layered perovskite Sr$_{2}$MoO$_{4}$ (I4/mmm, #139) | r2SCAN | net moment 0.00 μB per atom
monoclinic InAsTe$_{3}$ (P2$_{1}$/m, #11) | r2SCANh | net moment 0.00 μB per atom
trirutile-type NiTa$_{2}$O$_{6}$ | r2SCAN | net moment 0.00 μB per atom
tetragonal gadolinium cobalt carbide GdCoC (P4$_{2}$/mmc, #131) | r2SCAN | net moment 0.00 μB per atom
orthorhombic niobium vanadium oxide NbV$_{2}$O$_{6}$ (Amm2, #38) | r2SCAN+U | net moment 0.33 μB per atom
Zn5TeSe4 (I-4) | HSE06 | net moment 0.00 μB per atom
cubic intermetallic Hf$_{6}$Co$_{23}$ (Fm$\bar{3}$m, #225) | r2SCAN | net moment 1.15 μB per atom [measured: saturation moment per atom 0.523 μB (Th6Mn23 type)]
tetragonal CuGaGeS$_{4}$ (I$\bar{4}$, #82) | r2SCAN | net moment 0.00 μB per atom
hexagonal intermetallic Ta$_{4}$Fe$_{3}$ (P6/mmm, #191) | r2SCAN | net moment 0.69 μB per atom
trigonal scandium vanadium oxide Sc$_{4}$V$_{2}$O$_{9}$ (P$\bar{3}$c1, #165) | r2SCAN+U | net moment 0.00 μB per atom
orthorhombic AlSbSe$_{3}$ (Cmc2$_{1}$, #36) | HSE06+D3 | net moment 0.00 μB per atom
orthorhombic potassium lead fluoride K$_{2}$PbF$_{4}$ (Pbam, #55) | r2SCAN | net moment 0.00 μB per atom
trigonal gadolinium zinc gallium germanide GdZnGaGe$_{2}$ (P3m1, #156) | PBEsol | net moment 1.40 μB per atom
monoclinic sodium titanium oxide Na$_{2}$Ti$_{3}$O$_{7}$ (P2$_{1}$/m, #11) | r2SCAN | net moment 0.00 μB per atom
tetragonal mercury beryllium selenide Hg$_{3}$BeSe$_{4}$ (I$\bar{4}$2m, #121) | r2SCAN+rVV10 | net moment 0.00 μB per atom
monoclinic Na$_{2}$ZnGeO$_{4}$ (Pc, #7) | r2SCAN | net moment 0.00 μB per atom
rock-salt NaF | r2SCAN | net moment 0.00 μB per atom
orthorhombic strontium nickel phosphide SrNi$_{2}$P$_{4}$ (Fddd, #70) | r2SCAN | net moment 0.00 μB per atom
hexagonal intermetallic MnCuGa (P6$_{3}$/mmc, #194) | r2SCAN | net moment 0.00 μB per atom
Ca6Co3FeO12 (C2) | r2SCAN+U | net moment 0.00 μB per atom
tetragonal strontium magnesium hydride SrMg$_{2}$H$_{6}$ (P4/mmm, #123) | r2SCAN+rVV10 | net moment 0.00 μB per atom
cubic Li$_{2}$S | r2SCAN+rVV10 | net moment 0.00 μB per atom
tetragonal KNaLaNbO$_{5}$ (P4/nmm, #129) | r2SCAN | net moment 0.00 μB per atom
SeO2 (P42/mbc) | r2SCAN+rVV10 | net moment 0.00 μB per atom
Hf2Zr2O (P-3) | r2SCAN | net moment 0.00 μB per atom
ZnAs2 (P21/c) | r2SCAN | net moment 0.00 μB per atom
cubic intermetallic LiFe$_{3}$Ni$_{12}$ (Im$\bar{3}$m, #229) | r2SCAN | net moment 1.07 μB per atom
Zr2Ta3Ge4 (Pnma) | r2SCAN | net moment 0.00 μB per atom
rhombohedral rubidium strontium iodide Rb$_{2}$Sr$_{3}$I$_{8}$ (R$\bar{3}$m, #166) | r2SCAN | net moment 0.00 μB per atom
trigonal scandium copper phosphide ScCu$_{2}$P$_{2}$ (P$\bar{3}$m1, #164) | r2SCAN | net moment 0.00 μB per atom
monoclinic La$_{2}$C$_{2}$Te (C2/c, #15) | r2SCAN | net moment 0.00 μB per atom
orthorhombic CClF$_{3}$ (Cmc2$_{1}$, #36) | r2SCAN+D4 | net moment 0.00 μB per atom